Calculated properties

## strontium stannate [Imma], +3.6% uniaxial strain along [010], other dimensions held
PBEsol+D3(BJ) results
energy relative to the unstrained cell: 12.85 meV/atom
uniaxial stress, positive in tension: 8.147 GPa

## HgGe₃C₂ [P3m1]
PBEsol results
density of states within about 0.2 eV of the Fermi level: 0.285 states/eV per atom

## SnCuAgTe₃ [P2₁/m], +0.8% uniaxial strain along [100]
PBEsol results
density of states within about 0.4 eV of the Fermi level: 0.441 states/eV per atom
energy relative to the unstrained cell: 0.201 meV/atom
uniaxial stress, positive in tension: 0.407 GPa

## Sr₄Ba₂N₃H₃ [C2/m], +1% biaxial strain in the (010) plane
PBEsol results
volume: 20.1 Å³ per atom

## Cd₅SnSe₅Te [P2/m], at 3 GPa
HSE06 results
density of states within about 0.4 eV of the Fermi level: 0.082 states/eV per atom

## SnHgRb₂Se₄ [I4̄2m]
PBEsol results
bulk modulus: 21 GPa

## ZnMgSSe [P6₃mc]
HSE06 results
onset of strong absorption (10 per μm): 4.202 eV
reflectance at 589 nm: 14.79 %
refractive index at 589 nm: 2.249
extinction coefficient at 589 nm: 0.000
refractive index at 193 nm: 2.570
extinction coefficient at 193 nm: 1.204

## CuPdCoFe₃ [P3m1]
EAM (force field) results
lowest optical phonon at the zone centre (negative if imaginary): 127.5 cm⁻¹

## HfNF [R3̄m]
r2SCAN results
volume: 11.5 Å³ per atom

## TaZnCd2In3 [C2/m]
HSE06 results
volume: 21.9 Å³ per atom

## PbMgBa [P4/nmm]
PBEsol results
density of states within about 0.2 eV of the Fermi level: 0.236 states/eV per atom
shear modulus (Hill average): 19.77 GPa
Young's modulus (Hill average): 48.92 GPa
elastic constant C11: 62.68 GPa
elastic constant C12: 13.13 GPa
elastic constant C13: 19.99 GPa

## PtTaSi [Pnma]
PET-OMat-S (machine-learned potential) results
bulk modulus: 219 GPa

## Al5NP2As2 [R3m]
PET-OMAD-S (machine-learned potential) results
volume: 19.2 Å³ per atom

## GaRu₂La₂Si [P4mm], on the lattice of La2Ru2SnSi
revTPSS results
density of states within about 0.2 eV of the Fermi level: 0.850 states/eV per atom

## plutonium diselenide [P4/nmm]
HISS results
calculated band gap: 0.00 eV

## K₃SbO₄ [P4̄3n], -4.5% biaxial strain in the (001) plane, other dimensions held
PET-OMat-S (machine-learned potential) results
energy relative to the unstrained cell: 23.37 meV/atom
mean in-plane stress, positive in tension: -4.358 GPa